Calculated properties

PBEsol predicts that Si: silicon with 1 B and 1 Sn added, and 3 Si removed, in charge state −1, structure adf9e2 has an energy relative to the starting structure of -1.09 eV.